formula & symmetry & system & method & result & experiment \\
\hline
FeCaSrGeO6 & F-43m & - & PBEsol+U+SOC & density of states within about 0.2 eV of the Fermi energy 0.479 states/eV per atom; highest spin magnetic moment among all atomic sites 4.145 μ_B; highest atom-resolved orbital moment m_L in absolute value 0.013 μ_B & - \\
CuNiCo2 & P21/m & +3% strain along [100], no Poisson relaxation & DFT (PBEsol) & density of states within about 0.2 eV of the Fermi energy 1.087 states/eV per atom; spin polarisation in the vicinity of the Fermi level -68.86 %; highest spin magnetic moment among all atomic sites 1.695 μ_B; energy relative to the unstrained structure 10.46 meV per atom; uniaxial stress (tension positive) 9.880 GPa & - \\
Pd3Cu2In2 & R-3m & +1% biaxial strain in the (0001) plane & HLE17 & density of states within about 0.2 eV of the Fermi energy 0.327 states/eV per atom & - \\
CuNiSrSi & P63mc & -0.8% [11-20] uniaxial strain & v2-sregTM & density of states within about 0.2 eV of the Fermi energy 0.443 states/eV per atom & - \\
ε-FeSi-type NiSi & - & sheared by +4.5% between the [001] and [110] axes & rSCAN & density of states within about 0.2 eV of the Fermi energy 0.310 states/eV per atom & - \\
Ga2AgMn & P4/mmm & - & WC & density of states within about 0.2 eV of the Fermi energy 0.416 states/eV per atom; average v_F 4.314 10⁵ m/s; spin polarisation in the vicinity of the Fermi level 3.95 %; highest spin magnetic moment among all atomic sites 2.131 μ_B; MAE (positive for easy axis) 0.073 meV per atom; MAE density (easy axis if positive) 0.798 MJ/m³ & - \\
IrNi7 & Fm-3m & +3% uniaxial strain along [001] & r2SCAN meta-GGA & density of states within about 0.2 eV of the Fermi energy 1.254 states/eV per atom; spin polarisation in the vicinity of the Fermi level -69.58 %; highest spin magnetic moment among all atomic sites 0.885 μ_B & - \\
Pd8Hf & I4/mmm & +1% [001] uniaxial strain & WC & density of states within about 0.2 eV of the Fermi energy 0.955 states/eV per atom & - \\
PdCo & R-3m & pressure: 10 GPa & DFT (PBEsol) & density of states within about 0.2 eV of the Fermi energy 1.023 states/eV per atom; average v_F 3.723 10⁵ m/s; spin polarisation in the vicinity of the Fermi level -72.69 %; highest spin magnetic moment among all atomic sites 1.823 μ_B & PdCo (phase not stated) at ambient pressure: ordered moment 1.97 μB (for Co, neutron diffraction) \\
NiAs-type VS & P63/mmc & at 10 GPa & vdW-DF3-opt1 & density of states within about 0.2 eV of the Fermi energy 0.675 states/eV per atom; average v_F 3.944 10⁵ m/s & - \\
AlB2-type NbB2 & - & +2.4% (10-10) biaxial strain & DFT-LDA & density of states within about 0.2 eV of the Fermi energy 0.356 states/eV per atom; average v_F 7.939 10⁵ m/s; energy relative to the unstrained structure 21.01 meV per atom; direction-averaged in-plane stress σ_ip (positive for tension) 14.95 GPa & - \\
Au2AgSn & P4/mmm & - & TM & density of states within about 0.2 eV of the Fermi energy 0.286 states/eV per atom; average v_F 9.909 10⁵ m/s & - \\